Computed values

| Formula | System | Theory | Remark | Energy of the final state relative to the neutral dangling bond alone, H2 in the gas and a hole at the valence edge of 4H-SiC [eV] |
|---|---|---|---|---|
| near-interface C dangling bond with three Si neighbours in SiO$_{2}$ on the polar 4H-SiC surfaces | 0.8 Å into the 4H-SiC from interface 2, the C face, (000-1), of 4H-SiC against SiO2, total charge +1, reaction: among the atoms of C-H + H in a bond of the channel, a step that breaks C-H and Si-H and forms C-H and C-Si | r2SCAN meta-GGA | one path at one site in one model; the products have a lower arrangement; the same calculation in HSE06 missed its lab check | -1.34 |